Computed values

[DFT-PBEsol] tetragonal Ca2Ta2NiPd11 in I4/mmm: V/N = 15 A^3/atom
[SevenNet-0 (machine-learned potential)] tetragonal Ti2RuNi2Al5 in P4/mmm: V/N = 14 A^3/atom